Compound; Space group; Functional; Remark; Result
Ti6PtGa; Pm-3; DFT (PBEsol); -; "Hill-averaged Poisson ratio 0.317; longitudinal sound speed in the polycrystalline material 5.552 km/s; transverse sound velocity v_t of the polycrystalline aggregate 2.876 km/s; elastic Debye temperature θ_D 383.9 K"
Au2S; Pn-3m; DFT (PBEsol); -; "Hill-averaged Poisson ratio 0.479; longitudinal sound speed in the polycrystalline material 2.960 km/s; transverse sound velocity v_t of the polycrystalline aggregate 0.590 km/s; elastic Debye temperature θ_D 69.63 K"
LiNbOsGe; F-43m; DFT-LDA; -; "Hill-averaged Poisson ratio 0.316; longitudinal sound speed in the polycrystalline material 5.482 km/s; transverse sound velocity v_t of the polycrystalline aggregate 2.846 km/s; elastic Debye temperature θ_D 393.4 K"
MgY3O; Pm-3m; DFT (PBEsol); -; "Hill-averaged Poisson ratio 0.218; longitudinal sound speed in the polycrystalline material 5.506 km/s; transverse sound velocity v_t of the polycrystalline aggregate 3.305 km/s; elastic Debye temperature θ_D 389.4 K"
RbKNaAs; F-43m; DFT-LDA; -; "Hill-averaged Poisson ratio 0.317; longitudinal sound speed in the polycrystalline material 3.254 km/s; transverse sound velocity v_t of the polycrystalline aggregate 1.685 km/s; elastic Debye temperature θ_D 185.7 K"
ScTaIr2; Pm; DFT (PBEsol); -; "Hill-averaged Poisson ratio 0.394; longitudinal sound speed in the polycrystalline material 4.252 km/s; transverse sound velocity v_t of the polycrystalline aggregate 1.775 km/s; elastic Debye temperature θ_D 236.8 K"
Zr4Cu3PdAl4; P2/m; DFT (PBEsol); -; "Hill-averaged Poisson ratio 0.269; longitudinal sound speed in the polycrystalline material 5.915 km/s; transverse sound velocity v_t of the polycrystalline aggregate 3.324 km/s; elastic Debye temperature θ_D 436.1 K"
NaAgSe; Cmme; DFT (PBEsol); doubtful; "Hill-averaged Poisson ratio 0.390; longitudinal sound speed in the polycrystalline material 2.744 km/s; transverse sound velocity v_t of the polycrystalline aggregate 1.165 km/s; elastic Debye temperature θ_D 131.5 K"
MgHe2TiF6; Fm-3m; DFT (PBEsol); -; "Hill-averaged Poisson ratio 0.276; longitudinal sound speed in the polycrystalline material 7.095 km/s; transverse sound velocity v_t of the polycrystalline aggregate 3.945 km/s; elastic Debye temperature θ_D 579.4 K"
Sr2ZrAlO6; Fm-3m; DFT (PBEsol); -; "Hill-averaged Poisson ratio 0.272; longitudinal sound speed in the polycrystalline material 7.287 km/s; transverse sound velocity v_t of the polycrystalline aggregate 4.081 km/s; elastic Debye temperature θ_D 585.0 K"
ZrPtNi4; F-43m; HSE03; -; "Hill-averaged Poisson ratio 0.303; longitudinal sound speed in the polycrystalline material 5.486 km/s; transverse sound velocity v_t of the polycrystalline aggregate 2.916 km/s; elastic Debye temperature θ_D 416.2 K"
Sr2AuGe; Amm2; DFT (PBEsol); -; "Hill-averaged Poisson ratio 0.301; longitudinal sound speed in the polycrystalline material 3.213 km/s; transverse sound velocity v_t of the polycrystalline aggregate 1.714 km/s; elastic Debye temperature θ_D 186.1 K"
PbNbO3; Pm-3m; hybrid DFT (HSE06); -; Hill-averaged Poisson ratio 0.435
vacancy-ordered double perovskite Cs2ZrBr6; Fm-3m; DFT (PBEsol); -; "Hill-averaged Poisson ratio 0.269; longitudinal sound speed in the polycrystalline material 2.091 km/s; transverse sound velocity v_t of the polycrystalline aggregate 1.176 km/s; elastic Debye temperature θ_D 119.2 K"
MoNiSi2; Cm; DFT (PBEsol); -; "Hill-averaged Poisson ratio 0.341; longitudinal sound speed in the polycrystalline material 6.623 km/s; transverse sound velocity v_t of the polycrystalline aggregate 3.253 km/s; elastic Debye temperature θ_D 466.7 K"
full-Heusler Ba2AuSb; -; DFT (r2SCAN); -; "Hill-averaged Poisson ratio 0.276; longitudinal sound speed in the polycrystalline material 2.903 km/s; transverse sound velocity v_t of the polycrystalline aggregate 1.615 km/s; elastic Debye temperature θ_D 163.2 K"